Simulation summary

[PBE+D3(BJ)] 2H-tungsten(IV) selenide (P6₃/mmc), ε_[1-100] = +1%, uniaxial (remark: doubtful): CBM effective mass = 0.46 m_0
[r2SCAN meta-GGA] trigonal ordered In₀.₅Al₀.₅Sb (P3m1): CBM effective mass = 0.13 m_0
[DFT (PBE)] trigonal InGaAlN₃ (indium gallium aluminum nitride) (P3m1): CBM effective mass = 0.12 m_0
[DFT (PBE)] monoclinic ordered W₀.₇₅Mo₀.₂₅Se₁.₇₅Te₀.₂₅ (Cm) (remark: doubtful: the k-points may have missed a band edge, or a crossing of bands): CBM effective mass = 0.61 m_0
[DFT (PBEsol)] monoclinic SrC₂N₂S₂ (C2/c) (remark: doubtful): CBM effective mass = 1.59 m_0
[DFT-LDA] tetragonal PbSnO₂ (lead tin oxide) (P4mm): CBM effective mass = 0.24 m_0
[LAK] monoclinic ordered Cd₀.₂₅Mg₀.₇₅Te (Cm): CBM effective mass = 0.20 m_0
[rSCAN] cubic Cu₄OS (P-43m): CBM effective mass = 0.20 m_0
[r2SCAN meta-GGA] monoclinic AgAlSSe (Cc): CBM effective mass = 0.20 m_0
[PBE+D3(BJ)] trigonal ordered In₀.₂₅Ga₀.₇₅Te₀.₁₂₅Se₀.₈₇₅ (P3m1): CBM effective mass = 0.08 m_0
[DFT-LDA] tetragonal ZnGeO₂ (P4/nmm): CBM effective mass = 0.48 m_0
[DFT (PBE)] o-hafnium(IV) oxide (Pca2₁), (001) biaxial strain, ε = +2%: CBM effective mass = 1.84 m_0
[r2SCAN meta-GGA] LaYSc2O6 (P4/mmm): CBM effective mass = 0.63 m_0
[SCAN] CaZn2P2 (P-3m1), -1% biaxial strain in the (0001) plane: CBM effective mass = 0.34 m_0
[DFT (PBEsol)] HfSiC2 (P63mc), -0.8% biaxial strain in the (0001) plane: CBM effective mass = 0.29 m_0
[DFT (PBEsol)] rhombohedral Y₂PbZrO₆ (yttrium lead zirconium oxide) (R32): CBM effective mass = 0.94 m_0
[GFN1-xTB (tight binding)] w-boron nitride, under biaxial strain of +1.6% in the (11-20) plane, other dimensions fixed: CBM effective mass = 1.33 m_0
[TPSS] Ba2AlTaO6 (Fm-3m): CBM effective mass = 0.82 m_0
[r2SCAN meta-GGA] monoclinic ordered Mg₀.₂₅Cd₀.₅Zn₀.₂₅Te (Cm): CBM effective mass = 0.13 m_0
[MS2] In2Ga3As3P2 (R3m): CBM effective mass = 0.07 m_0
[rev-vdW-DF2] trigonal ordered W₀.₇₅Mo₀.₂₅S₀.₂₅Se₁.₇₅ (P3m1), (0001) biaxial strain, ε = -1%: CBM effective mass = 0.48 m_0
[LAK] orthorhombic ordered Ga₀.₂₅Al₀.₇₅As₀.₇₅Sb₀.₂₅ (Ima2): CBM effective mass = 0.16 m_0
[DFT-LDA] rhombohedral ordered LiTa₀.₅Nb₀.₅O₃ (R3), external pressure of 3 GPa (remark: doubtful: the result may have an error that comes from the set-up or the analysis): CBM effective mass = 1.19 m_0
[r2SCAN+rVV10+SOC] rosiaite (lead metaantimonate), under biaxial strain of +2.4% in the (10-10) plane, other dimensions fixed: CBM effective mass = 0.40 m_0